DFT results

PBEsol run on monoclinic Bi4 Cd1 Ga4 S1 (Cm), Ge_Ga defect (site 4 of 4), 1 in 12 finished: lattice parameter along the a axis = 7.723 Å, lattice parameter b = 4.453 Å, unit cell dimension c = 17.97 Å, mean dopant-site bond length (CN = 4) = 2.774 Å, per-atom volume change ΔV/V0 = 0.786 %
HSE06 run on thoreaulite (Ta2SnO6), Ge_Sn defect, 1 in 4 finished: lattice parameter along the a axis = 17.17 Å, lattice parameter b = 4.866 Å, unit cell dimension c = 5.563 Å, per-atom volume change ΔV/V0 = -0.638 %
r²SCAN+D3(BJ) run on monoclinic ordered Hf0.5Ti0.5S0.5Se1.5 (Pm) finished: lattice parameter along the a axis = 6.054 Å, lattice parameter b = 3.619 Å, unit cell dimension c = 6.265 Å, ρ_calc = 5.992 g/cm³, average nearest-neighbor distance = 2.520 Å, cell angle beta (conventional cell) = 90.08 degrees
r2SCAN run on orthorhombic ordered HgS0.5Se0.25Te0.25 (Pmm2), As_Se defect, 1 in 4 finished: lattice parameter along the a axis = 4.349 Å, lattice parameter b = 8.691 Å, unit cell dimension c = 6.138 Å, mean dopant-site bond length (CN = 4) = 2.550 Å, per-atom volume change ΔV/V0 = -0.387 %
r2SCAN run on trigonal Pt1 Sn1 Y1 (P31m), Ta_Y defect, 1 in 9 finished: lattice parameter along the a axis = 7.460 Å, unit cell dimension c = 3.994 Å, mean dopant-site bond length (CN = 11) = 3.009 Å, per-atom volume change ΔV/V0 = -1.439 %
r2SCAN run on Cu4In3Sn (Pmm2), Hg substituting for In (site 2 of 3), 1 in 12 finished: lattice parameter along the a axis = 3.486 Å, lattice parameter b = 4.140 Å, unit cell dimension c = 9.741 Å, mean dopant-site bond length (CN = 7) = 2.796 Å, per-atom volume change ΔV/V0 = -0.221 %
r2SCAN run on rhombohedral I6 K2 Sc1 Tl1 (R3), Sr_K defect (site 1 of 2), 1 in 8 finished: lattice parameter along the a axis = 8.427 Å, unit cell dimension c = 22.05 Å, mean dopant-site bond length (CN = 6) = 3.317 Å, per-atom volume change ΔV/V0 = -0.129 %
r2SCAN run on tI32-BaGe3, La_Ba defect (12-fold site), 1 in 8 finished: lattice parameter along the a axis = 7.799 Å, unit cell dimension c = 12.72 Å, mean dopant-site bond length (CN = 12) = 3.346 Å, per-atom volume change ΔV/V0 = -1.095 %
r2SCAN run on tetragonal Co1 Ir3 (I4/mmm) finished: lattice parameter along the a axis = 3.804 Å, unit cell dimension c = 7.493 Å, ρ_calc = 19.46 g/cm³, average nearest-neighbor distance = 2.670 Å, shortest interatomic distance = 2.670 Å
PBEsol run on trigonal Pd6 Sn1 Te2 (P31m), Cl_Te defect, 1 in 12 finished: lattice parameter along the a axis = 7.407 Å, unit cell dimension c = 3.247 Å, mean dopant-site bond length (CN = 11) = 2.881 Å, per-atom volume change ΔV/V0 = -0.567 %
r2SCAN run on orthorhombic S1 Sc2 Si1 (Cmcm), As_Si defect, 1 in 8 finished: lattice parameter along the a axis = 3.793 Å, lattice parameter b = 20.40 Å, unit cell dimension c = 3.716 Å, mean dopant-site bond length (CN = 9) = 2.760 Å, per-atom volume change ΔV/V0 = 0.386 %
r2SCAN run on monoclinic copper cadmium germanium selenide (Pc) finished: lattice parameter along the a axis = 6.635 Å, lattice parameter b = 6.987 Å, unit cell dimension c = 10.38 Å
PBEsol run on CePdGa6 (P4/mmm), Ge substituting for Ga (next to 5 Ga), 1 in 24 finished: lattice parameter along the a axis = 4.336 Å, unit cell dimension c = 7.800 Å, mean dopant-site bond length (CN = 5) = 2.552 Å, per-atom volume change ΔV/V0 = 0.359 %
PBEsol run on tetragonal Ge2 Ni2 U1 (I4/mmm), Y_U defect, 1 in 6 finished: lattice parameter along the a axis = 4.014 Å, unit cell dimension c = 9.576 Å, mean dopant-site bond length (CN = 16) = 3.122 Å, per-atom volume change ΔV/V0 = 0.247 %
PBEsol run on hexagonal Ni3In, Au_In defect, 1 in 6 finished: lattice parameter along the a axis = 5.243 Å, unit cell dimension c = 4.174 Å, mean dopant-site bond length (CN = 12) = 2.605 Å, per-atom volume change ΔV/V0 = -0.612 %
r2SCAN run on Mg2Pd9In (P4/mmm) finished: lattice parameter along the a axis = 3.959 Å, unit cell dimension c = 11.84 Å
HSE06 run on tetragonal Be1 Cd3 S4 (I-42m) finished: lattice parameter along the a axis = 5.632 Å, unit cell dimension c = 11.13 Å, ρ_calc = 4.463 g/cm³, average nearest-neighbor distance = 2.287 Å, shortest interatomic distance = 2.134 Å
r2SCAN run on monoclinic ordered NbAs0.5P0.5 (C2), Mo_Nb defect (site 5 of 5), 1 in 16 finished: lattice parameter along the a axis = 10.72 Å, lattice parameter b = 11.56 Å, unit cell dimension c = 4.802 Å, mean dopant-site bond length (CN = 6) = 2.548 Å, per-atom volume change ΔV/V0 = -0.629 %
r2SCAN run on cubic tribarium silicate (P-43m), Al_Si defect, 1 in 4 finished: lattice parameter along the a axis = 5.491 Å, mean dopant-site bond length (CN = 4) = 1.780 Å, per-atom volume change ΔV/V0 = 0.130 %
r2SCAN run on monoclinic Al1 C1 Mn1 Sc2 (C2/m) finished: lattice parameter along the a axis = 6.432 Å, lattice parameter b = 6.429 Å, unit cell dimension c = 3.697 Å, ρ_calc = 3.993 g/cm³, average nearest-neighbor distance = 2.235 Å, average distance from Al to its 12 nearest neighbors = 3.025 Å
r2SCAN run on monoclinic Cl1 Fe1 Li1 Mo1 O4 (P2_1/m) finished: lattice parameter along the a axis = 5.057 Å, lattice parameter b = 6.838 Å, unit cell dimension c = 7.026 Å
r2SCAN run on orthorhombic Hf1 Si1 W1 (Pnma), Ni_W defect, 1 in 8 finished: lattice parameter along the a axis = 6.873 Å, lattice parameter b = 3.517 Å, unit cell dimension c = 8.080 Å, mean dopant-site bond length (CN = 6) = 2.605 Å, per-atom volume change ΔV/V0 = -0.997 %
r2SCAN run on Ca2CoPt3Si4 (P-4m2) finished: lattice parameter along the a axis = 4.111 Å, unit cell dimension c = 9.959 Å
r2SCAN run on ordered W0.75Mo0.25STe, 2D sheet finished: lattice parameter along the a axis = 3.369 Å, lattice parameter b = 11.63 Å, thickness between the outermost atoms = 3.673 Å
r2SCAN run on cubic Rh1 Sc1 Zn4 (F-43m), Ti_Sc defect, 1 in 4 finished: lattice parameter along the a axis = 6.987 Å, mean dopant-site bond length (CN = 16) = 2.911 Å, per-atom volume change ΔV/V0 = -0.864 %
r2SCAN run on TaPd3 (P21/m), Ni substituting for Pd (site 4 of 4), 1 in 24 finished: lattice parameter along the a axis = 4.847 Å, lattice parameter b = 5.482 Å, unit cell dimension c = 9.242 Å, mean dopant-site bond length (CN = 12) = 2.735 Å, per-atom volume change ΔV/V0 = -0.772 %
PBEsol run on zirconia, (001)-cut slab, about 8 Å thick finished: lattice parameter along the a axis = 3.658 Å, lattice parameter b = 3.658 Å, average nearest-neighbor distance = 1.997 Å, thickness between the outermost atoms = 7.200 Å
r2SCAN run on tetragonal Cd1 Se4 Sn3 (P4/mmm) finished: lattice parameter along the a axis = 4.215 Å, unit cell dimension c = 11.82 Å, ρ_calc = 6.203 g/cm³, average nearest-neighbor distance = 2.886 Å, shortest interatomic distance = 2.829 Å
HSE06+D3 run on monoclinic S1 Sb2 Te2 (Pm) finished: lattice parameter along the a axis = 7.377 Å, lattice parameter b = 4.138 Å, unit cell dimension c = 10.30 Å, ρ_calc = 5.744 g/cm³, average nearest-neighbor distance = 2.732 Å, cell angle beta (conventional cell) = 102.7 degrees
r2SCAN run on trigonal Au1 Pd2 Sb1 Sn1 (P3m1) finished: lattice parameter along the a axis = 4.490 Å, unit cell dimension c = 5.681 Å
r2SCAN run on YSc4In3N8 (P2/m), O substituting for N (next to 4 In and 2 Sc), 1 in 16 finished: lattice parameter along the a axis = 7.943 Å, lattice parameter b = 3.275 Å, unit cell dimension c = 8.029 Å, mean dopant-site bond length (CN = 6) = 2.359 Å, per-atom volume change ΔV/V0 = -0.065 %
r2SCAN run on D03 triiron aluminide, Au_Al defect, 1 in 8 finished: lattice parameter along the a axis = 5.816 Å, mean dopant-site bond length (CN = 8) = 2.567 Å, per-atom volume change ΔV/V0 = 1.573 %